Simulation summary

We ran PBE0-D3(BJ) on r2SCAN+rVV10 geometries on the reaction S-S + HCl → S-Cl + H-S of one molecule with one S-S bond in vitreous GeS2 (at one typical 2.06 Å bond, attacked S bonded to 1 S and 1 Ge, leaving S bonded to 1 S and 1 Ge at 100° to the bond) (remark: a learned potential made the glass) and found that its computed zone-centre energy gap of the cell prior to the molecule's arrival is 2.79 eV. We ran PBE0-D3(BJ) on r2SCAN+rVV10 geometries on the reaction Ge-O + HCl → Ge-Cl + H-O of one molecule with one Ge-O bond in vitreous GeO2 (attack at the Ge of one GeO4 unit, 1.74 Å bond taken as typical, leaving O shared by 2 Ge with a bridging angle of 126°) (remark: a learned potential made the glass; the highest of 2 saddles; the attacked bond doesn't fully break) and found that its computed Γ-point band gap of the cell at the transition state is 4.84 eV. We ran PBE0-D3(BJ) on r2SCAN+rVV10 geometries on the reaction Si-O + HBr → Si-Br + H-O of one molecule with one Si-O bond in FSG (SiOF) with 7 at.% F (modeled as Si36F8O68) (scissile bond of 1.63 Å chosen to give a low-energy product, attacked Si center 4-fold coordinated by O, departing O 2-fold by Si with a bond angle of 128°) (remark: the glass is a bond-switching model) and found that its computed zone-centre energy gap of the cell prior to the molecule's arrival is 8.41 eV, its computed E_g (supercell, Γ, pre-reaction complex) is 7.11 eV and its computed E_g(Γ) of the product cell is 7.58 eV. We ran PBE0-D3(BJ) on r2SCAN+rVV10 geometries on the reaction P=O + H2 → P(H)-OH of one molecule with one P=O bond in P2O5-SiO2 glass with an atomic ratio Si:P of 8:1 (model composition Si32P4O74) (one typical site, bond length 1.45 Å, first shell of attacked P: O at 1.45, 1.57, 1.58, 1.58 Å, first shell of double-bonded O: 1 P) (remark: the glass is a bond-switching model) and found that its computed zone-centre energy gap of the cell prior to the molecule's arrival is 7.51 eV, its computed E_g (supercell, Γ, pre-reaction complex) is 7.59 eV, its computed Γ-point band gap of the cell at the transition state is 6.62 eV and its computed E_g(Γ) of the product cell is 7.37 eV. We ran r2SCAN+rVV10 on the reaction Al-O + H2 → Al-H + H-O of one molecule with one Al-O bond in vitreous Zr2Al2O7 (at one 1.86 Å bond of the attacked AlO5 unit, selected for low transition-state energy, the leaving O bound to 2 Al and 2 Zr at 90°, 132° and 140° from the bond) (remark: a learned potential made the glass) and found that its computed zone-centre energy gap of the cell prior to the molecule's arrival is 4.17 eV, its computed E_g (supercell, Γ, pre-reaction complex) is 4.21 eV, its computed Γ-point band gap of the cell at the transition state is 4.26 eV and its computed E_g(Γ) of the product cell is 3.96 eV. We ran PBE0-D3(BJ) on r2SCAN+rVV10 geometries on the reaction Ge-Se + H2 → Ge-H + H-Se of one molecule with one Ge-Se bond in vitreous GeSe2 (attack at the Ge of one GeSe4 unit, 2.36 Å bond taken as typical, leaving Se shared by 2 Ge with a bridging angle of 102°) (remark: a learned potential made the glass) and found that its computed zone-centre energy gap of the cell prior to the molecule's arrival is 2.59 eV, its computed E_g (supercell, Γ, pre-reaction complex) is 2.56 eV, its computed Γ-point band gap of the cell at the transition state is 2.39 eV and its computed E_g(Γ) of the product cell is 2.57 eV. When the reaction Si-O + HF → Si-F + H-O of one molecule with one Si-O bond in vitreous Y2Si2O7 (for one 1.64 Å Si–O bond chosen for a low-energy transition state, attacked Si bonded to 4 O, leaving O bonded to 1 Si and 2 Y at 106° and 147° to that bond) is calculated with r2SCAN+rVV10 (remark: a learned potential made the glass; the molecule splits at another bond first), the computed E_g(Γ) of the product cell is 4.58 eV. When the reaction C=C + HBr → C(Br)-CH of one molecule with one C=C bond in hydrogenated amorphous carbon (a-C:H) with 36% H (modelled as C96H54) (at one 1.35 Å bond picked for a low transition state, with the attacked C bonded to 1 H and 2 C, and the double bond's other C to 1 H and 2 C at angles of 118° and 125° to the bond) is calculated with PBE0-D3(BJ) on r2SCAN+rVV10 geometries (remark: the glass is a bond-switching model), the computed zone-centre energy gap of the cell prior to the molecule's arrival is 3.67 eV and the computed E_g(Γ) of the product cell is 3.84 eV. When the reaction Si-O + HF → Si-F + H-O of one molecule with one Si-O bond in amorphous CaMgSi2O6 (at one 1.91 Å bond picked for a low product, with the attacked Si bonded to 5 O, and the leaving O to 2 Si and 1 Mg at angles of 93° and 138° to the bond) is calculated with r2SCAN+rVV10 (remark: a learned potential made the glass; the molecule splits at another bond first), the computed E_g(Γ) of the product cell is 4.34 eV. We ran PBE0-D3(BJ) on r2SCAN+rVV10 geometries on the reaction Hf-O + HBr → Hf-Br + H-O of one molecule with one Hf-O bond in vitreous Hf2Si2O5N2 (single representative site, d(Hf–O) = 2.27 Å, attacked Hf coordination: 5 O + 2 N, leaving O coordination: 3 Hf, ∠Hf–O–Hf = 101° and 106° to the breaking bond) (remark: a learned potential made the glass) and found that its computed zone-centre energy gap of the cell prior to the molecule's arrival is 5.32 eV. When the reaction Si-C + HCl → Si-Cl + H-C of one molecule with one Si-C bond in amorphous SiOCN network in which 11% of the atoms are hydrogen (simulation cell Si40O40N18C10H14) (one representative site, d(Si–C) = 1.88 Å, attacked Si bound to 2 O + 2 C, leaving C to 2 H + 2 Si, ∠Si–C–X = 106°, 107°, 120°) is calculated with PBE0-D3(BJ) on r2SCAN+rVV10 geometries (remark: the glass is a bond-switching model), the computed zone-centre energy gap of the cell prior to the molecule's arrival is 6.67 eV, the computed E_g (supercell, Γ, pre-reaction complex) is 6.73 eV, the computed Γ-point band gap of the cell at the transition state is 6.41 eV and the computed E_g(Γ) of the product cell is 6.68 eV. When the reaction Si-C + CH3OH → Si-OCH3 + H-C of one molecule with one Si-C bond in amorphous SiBCN with 8% H (modelled as Si28B24N54C8H10) (at one 1.77 Å bond picked for a low product, with the attacked Si bonded to 2 N and 1 C, and the leaving C to 1 B and 2 Si at angles of 110° and 117° to the bond) is calculated with PBE0-D3(BJ) on r2SCAN+rVV10 geometries (remark: the glass is a bond-switching model; this glass's gap and easiest reactions may be those of defects; the molecule splits at another bond first; the attacked bond doesn't fully break), the computed E_g(Γ) of the product cell is 3.90 eV. When the reaction Si-O + H2 → Si-H + H-O of one molecule with one Si-O bond in vitreous MgSiO3 (single typical site, bond length 1.73 Å, target Si coordination: 4 O, leaving O coordination: 2 Si and 1 Mg, angles to the bond at O: 94°, 158°) is calculated with PBE0-D3(BJ) on r2SCAN+rVV10 geometries (remark: a learned potential made the glass; a higher saddle may lie on the way), the computed Γ-point band gap of the cell at the transition state is 6.30 eV. When the reaction Ta-N + HBr → Ta-Br + H-N of one molecule with one Ta-N bond in vitreous Ta3N5 (one bond chosen for a low-lying TS, d(Ta–N) = 2.06 Å, ∠Ta–N–Ta = 103° and 119° from this bond, 6 N on the attacked Ta, 3 Ta on the leaving N) is calculated with PBE0-D3(BJ) on r2SCAN+rVV10 geometries (remark: a learned potential made the glass; the molecule falls apart with no barrier; the attacked bond doesn't fully break), the computed E_g(Γ) of the product cell is 2.99 eV. When the reaction Si-Si + HBr → Si-Br + H-Si of one molecule with one Si-Si bond in H12Si108 model of a-Si:H with 10% H (representative site, bond length 2.31 Å, first shell of attacked Si: 4 Si, first shell of leaving Si: 4 Si at 100°, 103°, 109° to the bond) is calculated with PBE0-D3(BJ) on r2SCAN+rVV10 geometries (remark: a learned potential made the glass; the molecule splits at another bond first; the attacked bond doesn't fully break), the computed E_g(Γ) of the product cell is 2.00 eV. We ran PBE0-D3(BJ) on r2SCAN+rVV10 geometries on the reaction In-O + H2 → In-H + H-O of one molecule with one In-O bond in vitreous In2O3 (single representative site, r(In–O) = 2.23 Å, 6 O on the attacked In, 4 In on the leaving O, angles to the bond 101°/103°/114°) (remark: a learned potential made the glass) and found that its computed zone-centre energy gap of the cell prior to the molecule's arrival is 2.91 eV and its computed E_g (supercell, Γ, pre-reaction complex) is 2.97 eV.